Simulation summary

Task: estimate the r2SCAN+rVV10 result for an unsupported (001) nanosheet comprising 2 cationic layers of antipolar Pbca-ZrO2 (indexed on a 10.1 × 5.3 × 5.1 Å cell, bare) (remark: this method missed its lab check; the film left that phase as it relaxed, and what it became depends on the search).
Answer: percentage change from bulk in the separation of cation layers 1 and 2 (labelled from the surface inwards, mean of upper and lower faces) 9.3 %

Q: What does r2SCAN+rVV10 give for a free-standing Hf0.5Zr0.5O2 slab (parent phase: monoclinic P21/c, orientation: (-111), cation layers: 3) (Hf and Zr in alternate planes, with 4 × (O replaced by 2 F) on each face per 44 Å² cell) (remark: not checked against measurements)?
A: The relative change in interlayer spacing from the bulk value for cation layers 1 and 2 (layer 1 at the face with the higher vacuum level) is 5.0 % and the relative change in interlayer spacing from the bulk value for cation layers 2 and 3 (layer 1 at the face with the higher vacuum level) is 5.1 %.